Simulation summary

pristine Mo(110), reaction Hf(NMe2)4 → Hf(NMe2)3* + NMe2* (Hf(NMe2)4 = tetrakis(dimethylamido)hafnium) at a full inhibitor layer of pyridine (bound by pyridine → C5H4N* + ½ H2; 4.6 per nm²), 1.54 nm² periodic slab model by rev-vdW-DF2//r2SCAN+rVV10 (remark: not checked against measurements) -> reaction energy (from the separated reactants to the adsorbed products) 1.22 eV
pristine Ru(0001), reaction C4H9S* + NH3 → BuSH + NH2* at a full inhibitor layer of butanethiol (bound by BuSH → C4H9S* + ½ H2; 5.7 per nm²), 1.57 nm² periodic slab model by r2SCAN+rVV10 (remark: this method missed its lab check on layers' densities and losses) -> reaction energy (from the separated reactants to the adsorbed products) 0.87 eV, reaction energy (from the separated reactants to the separated products) 1.81 eV, desorption energy of the gaseous product 0.94 eV
dissociation of adsorbed AlHCl2 into adsorbed AlCl2 and H on the Al/Co-terminated CoAl(110) surface by rev-vdW-DF2 (remark: this method puts whole depositions too far uphill) -> reaction energy (each species adsorbed separately) -0.14 eV
reaction RhCp(CO)* → Rh(CO)* + (Cp)* on Rh(211) by optB88-vdW//rev-vdW-DF2 (remark: this method puts whole depositions too far uphill) -> reaction energy (each species adsorbed separately) 0.03 eV